Calculated properties

Formula	Symmetry	System	Method	Calculated minimum direct energy gap [eV]	experimental value
Sr4As2O	I4/mmm	-	WC	1.179	-
AgYSe2	P212121	-	HSE06	2.081	-
Hf3Si3N8	Imm2	at 16 GPa	HSE06@PBE	3.498	-
Zn2SeTe	R3m	-	HSE06@PBE	1.413	ZnSe0.5Te0.5 (alloy, F-43m): band gap 2.3 eV